Simulation summary

Calculations on the band of the Si-H stretch of SiH bonded to Ge and two Si (one mode per cell) beside the reacting site before the step AsH3(g) → AsH2* + H* (at two bonded surface atoms (bare Ge and bare Ge)) on H/Si(110) (H-capped everywhere but the reacting site) (A_cell = 1.3 nm²) with rev-vdW-DF2 yield a ν̃_harm of 2048 cm-1.

With DFT (PBEsol), we obtain for the band of the Si-O stretch of OH bonded to Si (mixed with the motion of the slab's own bonds; bend of OH bonded to Si; 7 modes per cell) at the reacting site before the step Hf-O-H* + HfCl4 → Hf-O-HfCl3* + HCl (earlier: HfCl4 binds at O-H and loses Cl as HCl, then H2O replaces the grafted group's Cl with OH, releasing HCl (three times)) on α-cristobalite SiO2(101) with 4.9 single silanols per nm² (1.6 nm² cell) (remark: such values missed their lab check in r2SCAN+rVV10) a harmonic band position averaged over modes with intensities as weights of 926 cm-1.

With DFT (PBEsol), we obtain for the band of the symmetric Si-C stretch of CH3 bonded to Si (one mode per cell) at the reacting site after the step O-H* + SiMe2(NMe2)2 → O-SiMe2(NMe2)* + HNMe2 on hydroxylated α-Al2O3(0001), with 15.3 bridging OH per nm² (1.4 nm² cell) (remark: such values missed their lab check in r2SCAN+rVV10; the product may have lower forms) a ν̃_harm of 666 cm-1.

With HSE06 at r2SCAN's lattice, we obtain for the niobium–hydrogen complex (Nb_Hf–Hᵢ) in monoclinic hafnium oxide (charge -1, C1 symmetry, local vibrational mode: the highest of 3, mainly a stretch of Nb-H) a ν_harm of 1786 cm-1.